Calculated properties

1. Lu₈AsPS₄ (Amm2), on the lattice of Sc8AsPS4: r2SCAN theoretical band-gap energy 0.00 eV
2. A15 Nb₃Sn, +0.8% uniaxial strain along [001]: MS-PBEl theoretical band-gap energy 0.00 eV [lab value: unstrained Nb3Sn (A15, Pm-3n): band gap = 0 eV (a metal, no gap)]
3. NbV2Ge2Si4 (Fmm2): WC+SOC theoretical band-gap energy 0.00 eV
4. yttrium aluminum chloride YAlCl₆ (C2), -2% biaxial strain in the (001) plane: B3LYP theoretical band-gap energy 6.30 eV